First-principles data

We ran Boltzmann equation in r2SCAN+rVV10 on ordered Cd0.8Zn0.2Se (#160) and found that its relative coherence contribution to the lattice thermal conductivity at room temperature (BTE, r2SCAN) is 3.38 %, its ratio of maximum to minimum directional lattice thermal conductivity at room temperature from the Boltzmann transport equation with the r2SCAN functional is 1.11, its 300 K lattice thermal conductivity (LTC) in the lowest-κ direction from r2SCAN Boltzmann transport calculations is 3.70 W/mK, its average frequency-normalised phonon linewidth at room temperature (Boltzmann transport, r2SCAN) is 2.34 % and its average κL at room temperature (BTE, r2SCAN) is 3.97 W/mK. We ran Boltzmann equation in r2SCAN on Al6Ge5 (#167) and found that its relative coherence contribution to the lattice thermal conductivity at room temperature (BTE, r2SCAN) is 4.26 %, its ratio of maximum to minimum directional lattice thermal conductivity at room temperature from the Boltzmann transport equation with the r2SCAN functional is 1.13, its lowest directional κL at room temperature (r2SCAN) is 6.21 W/mK, its average frequency-normalised phonon linewidth at room temperature (Boltzmann transport, r2SCAN) is 1.93 % and its average κL at room temperature (BTE, r2SCAN) is 6.48 W/mK. We ran Boltzmann equation in r2SCAN on Na5UO5 (#12) and found that its relative coherence contribution to the lattice thermal conductivity at room temperature (BTE, r2SCAN) is 5.57 % and its average frequency-normalised phonon linewidth at room temperature (Boltzmann transport, r2SCAN) is 2.17 %. We ran Boltzmann equation in r2SCAN+rVV10 on InSiS3 (#162) and found that its relative coherence contribution to the lattice thermal conductivity at room temperature (BTE, r2SCAN) is 2.70 %, its ratio of maximum to minimum directional lattice thermal conductivity at room temperature from the Boltzmann transport equation with the r2SCAN functional is 3.31, its lowest directional κL at room temperature (r2SCAN+vdW) is 2.07 W/mK and its mode-averaged phonon linewidth normalized by frequency at room temperature in r2SCAN with van der Waals corrections is 1.9 %.